First-principles data

* monoclinic HfO2(001) after fluorination, with 7.6 F atoms/nm² in bridge sites, F atom (in F3Si; bonded to Si; one of 2 alike) of reacted SiF4 (split into F3Si (on Hf and O) and F (on Hf)), coverage = 0.95/nm2: PBEsol ΔSCF on r²SCAN+rVV10 geometries (remark: not checked against measurements; one of several forms of this termination; the surface is metastable, as it has a lower form; other products may be lower) F 1s binding energy shift relative to F bonded to Si in gas-phase SiF4 -1.35 eV
* 4H-carborundum, C-site F adjacent to Si-site Ti (FC–TiSi), 4H polytype, charge +1, on the C site with 4 Si at 1.88 to 1.90 Å and the Si site with 4 C at 1.88 to 1.89 Å, atom: F with 2 Si at 1.85 Å and 1 Ti at 2.14 Å, part of the defect: PBEsol ΔSCF on r²SCAN geometries (remark: such values missed their lab check, which had only other elements) ΔE_B(F 1s) relative to F_C (q = +1) 0.40 eV
* OH- and H-passivated Si(100)-2×1 (one of each per dimer, OH lining one side of the row and H the other), F atom (bonded to Si of the surface) of reacted hexafluorobutadiene (split into C4F5 (on Si) and F (on Si)), coverage = 0.85/nm2: r²SCAN ΔSCF on r²SCAN+rVV10 geometries (remark: not checked against measurements; the surface is metastable, as it has a lower form; other products may be lower) F 1s core-electron binding-energy shift relative to molecular C4F6 in the gas phase, F bound to C at 1.35 Å -3.53 eV, initial-state part of the F 1s shift (relative to F bonded to C in gaseous C4F6, F-C 1.35 Å) -1.42 eV, final-state (screening) part of the F 1s shift (relative to F bonded to C in gaseous C4F6, F-C 1.35 Å) -2.11 eV
* (2×1)-reconstructed Si0.5Ge0.5(100) with each dimer atom capped by a single Cl, F atom (bonded to Si of the surface) of reacted XeF2 (split into Xe (with no bond to the surface), F (on Ge and Si) and F (on Si)), coverage = 0.82/nm2: HSE06 ΔSCF on r²SCAN+rVV10 geometries (remark: not checked against measurements; one random arrangement of the alloy; other products may be lower) F 1s binding energy shift relative to F bonded to Xe in gas-phase XeF2 -0.56 eV
* clean AlN(10-10) surface, F atom (bonded to C; F-C 1.33 Å) of intact adsorbed octafluorocyclobutane, coverage = 1.08/nm2: PBEsol ΔSCF on r²SCAN+rVV10 geometries (remark: not checked against measurements; less sure, as electrons probably drifted into a level that the hole pulls down) F 1s binding energy shift relative to F bonded to C in gas-phase C4F8 -0.58 eV
* clean MgO(100) surface, F atom (bonded to Mo; one of 2 alike) of intact adsorbed MoF6, coverage = 0.71/nm2: HSE06 ΔSCF on r²SCAN+rVV10 geometries (remark: not checked against measurements; a bond of the surface opens; less sure, as electrons probably drifted into a level that the hole pulls down) F 1s binding energy shift relative to F bonded to Mo in gas-phase MoF6 -3.79 eV
* clean (0001) surface of cobalt, F atom (bonded to W) of intact adsorbed WF6, coverage = 1.19/nm2: RPBE ΔSCF on r²SCAN+rVV10 geometries (remark: not checked against measurements; partly dissociated, with a bond stretched by over 18%) BE(F 1s) + Φ(adsorbate-free surface) − BE(F 1s, F bonded to W in WF6 gas) -4.56 eV